Simulation summary

r2SCAN run on Pd (space group Fm-3m) finished: phonon free energy Fph(50 K) = 25 meV atom⁻¹, phonon free energy Fph(100 K) = 21 meV atom⁻¹, phonon free energy Fph(200 K) = 0.0 meV atom⁻¹, phonon free energy Fph(298 K) = -33 meV atom⁻¹, phonon free energy Fph(600 K) = -178 meV atom⁻¹, phonon free energy Fph(1000 K) = -430 meV atom⁻¹
r2SCAN run on TlPdF3 (space group Pm-3m) finished: phonon free energy Fph(50 K) = 31 meV atom⁻¹, phonon free energy Fph(100 K) = 24 meV atom⁻¹, phonon free energy Fph(200 K) = 0.0 meV atom⁻¹, phonon free energy Fph(298 K) = -35 meV atom⁻¹, phonon free energy Fph(600 K) = -184 meV atom⁻¹, phonon free energy Fph(1000 K) = -440 meV atom⁻¹